First-principles data

Calculations on MoBrCl<sub>3</sub> (C2/m) with r²SCAN+rVV10 yield an average distance from Br to the nearest atom of 2.652 Å and an average distance from Cl to the nearest atom of 2.313 Å.
With DFT-HSE06, we obtain for K<sub>2</sub>TeI<sub>2</sub>Br<sub>2</sub> (Fmmm) an average distance from Br to the nearest atom of 2.758 Å.
Calculations on CsAgRuBrCl<sub>5</sub> (P1) with DFT-PBEsol yield an average distance from Br to the nearest atom of 2.468 Å.
With DFT-HSE06, we obtain for the potassium gold bromide K<sub>2</sub>AuBr<sub>5</sub> (C2/m) an average distance from Br to the nearest atom of 2.604 Å.
Calculations on Rb<sub>2</sub>InBiBr<sub>4</sub>Cl<sub>2</sub> (P1) with DFT-HSE06 yield an average distance from Br to the nearest atom of 2.873 Å.
Calculations on Al<sub>4</sub>Te<sub>4</sub>BrClI<sub>2</sub> (P1) with HSE06+D3 yield an average distance from Br to the nearest atom of 2.261 Å.
With DFT-HSE06, we obtain for Rb<sub>2</sub>CuAuIBr<sub>5</sub> (Fmm2) an average distance from Br to the nearest atom of 2.397 Å.
Calculations on W<sub>2</sub>O<sub>3</sub>Br<sub>4</sub> (C2/m) with r²SCAN+rVV10 yield an average distance from Br to the nearest atom of 2.557 Å.
With DFT-HSE06, we obtain for ordered CsI<sub>1.5</sub>Br<sub>0.5</sub> (Cm) an average distance from Br to the nearest atom of 3.114 Å and an average distance from I to the nearest atom of 2.972 Å.
With DFT-HSE06, we obtain for Cs<sub>2</sub>GeF<sub>2</sub>Br<sub>2</sub>Cl<sub>2</sub> (Fmmm) an average distance from Br to the nearest atom of 2.477 Å.
Calculations on RaI<sub>2</sub>Br<sub>2</sub> (P1) with DFT-r2SCAN yield an average distance from Br to the nearest atom of 2.784 Å.
Calculations on Cs<sub>4</sub>Ca<sub>2</sub>Cl<sub>4</sub>IBr<sub>3</sub> (Amm2) with DFT-HSE06 yield an average distance from Br to the nearest atom of 2.897 Å.